First-principles data

[rev-vdW-DF2] Ru(cyclo[C(CH2CH2)CHCHCHCHCH])(CH2CHCHCH2) adsorbed on Ru(10-15) (remark: a bond is so stretched that an adsorbate may be little more than its pieces; some starts fell apart, so it may be short-lived): total net Bader charge summed over the adsorbate atoms = -0.76 e, adsorption-induced work function change at a coverage of one adsorbate per 1.69 nm² = -0.84 eV, ω_max of the adsorbate (harmonic) = 3096 cm-1